Computed values

formula; symmetry; system; theory; remark; single-band carrier concentration at 295 K from the absolute value of the mean RH [×10²² cm⁻³]; Hall mobility μH at 295 K per nanometer of mean free path [cm²/Vs]
PdSiSr; #198; r2SCAN-relaxed structure; HSE06 + Boltzmann transport with a constant mean free path; the same calculation in r2SCAN missed its lab check; 0.533; 2.85
Bi₃In₄Pb; #140; r2SCAN-relaxed structure; HSE06 + Boltzmann transport with a constant mean free path; "the same calculation in r2SCAN missed its lab check; without dispersion, so weakly bound layers or chains may lie too far apart; so anisotropic that a polycrystal's value can lie far from the mean"; 0.644; 4.12
CsCl-type BeRh; -; r2SCAN-relaxed structure; r²SCAN with spin–orbit coupling + Boltzmann transport with a constant mean free path; the same calculation in r2SCAN missed its lab check; 4.45; 2.58
Al₄Zr₅; #193; r2SCAN-relaxed structure; r²SCAN with spin–orbit coupling + Boltzmann transport with a constant mean free path; "the same calculation in r2SCAN missed its lab check; so anisotropic that a polycrystal's value can lie far from the mean"; 1.77; 1.78
Ni₂Ta; #139; r2SCAN-relaxed structure; HSE06 + Boltzmann transport with a constant mean free path; "the same calculation in r2SCAN missed its lab check; the lattice has imaginary phonons at 295 K in one or more functionals"; 6.71; 0.676
δ-zirconium dihydride; -; r2SCAN-relaxed structure; HSE06 + Boltzmann transport with a constant mean free path; "the same calculation in r2SCAN missed its lab check; the lattice has imaginary phonons at 295 K in one or more functionals"; 2.91; 1.60
BaIr₂Si₂; #14; crystal structure from r²SCAN, cell edges b, c, a in order of increasing length; r²SCAN with spin–orbit coupling + Boltzmann transport with a constant mean free path; "the same calculation in r2SCAN missed its lab check; so anisotropic that a polycrystal's value can lie far from the mean"; 1.51; 1.04
MoSn₂; #180; r2SCAN-relaxed structure; HSE06 + Boltzmann transport with a constant mean free path; "the same calculation in r2SCAN missed its lab check; so anisotropic that a polycrystal's value can lie far from the mean"; 1.19; 1.61